According to HISS, In<sub>3</sub>AuCo in P3m1 has a calculated band gap of 0.00 eV.
At the PET-OMat-S (machine-learned potential) level, Hf4NiAl in P4/mcc shows an enthalpy of formation of -0.29 eV per atom.
According to PBEsol, Ni<sub>2</sub>Co<sub>4</sub>Mn in Cm has a density of electronic states g(E) within roughly 0.4 eV on either side of the Fermi level of 1.371 states/eV per atom, a spin polarisation of the electronic states near the Fermi level of -35.03 % and a largest on-site spin moment of 1.641 μ_B.
According to rVV10, an isolated sheet of SnTi<sub>2</sub>NbS<sub>8</sub> in C2 (number of layers: 2) has a density of electronic states g(E) within roughly 0.2 eV on either side of the Fermi level of 0.271 states/eV per atom.